Simulation summary

Crystal & Case & Functional & Shortest Si-Rh distance from the solute [angstrom] & Shortest Si-Al distance from the solute [angstrom] & Q_Bader(Si solute) [e] & Voronoi volume of the Si solute [Å3] \\
\hline
RhAl (CsCl prototype), Σ5 (310)[001] symmetric tilt GB, Si on Rh site & most favorable segregation site, 1 solute per 0.84 nm² & DFT-r2SCAN & 2.24 & 2.40 & 0.37 & 13.4 \\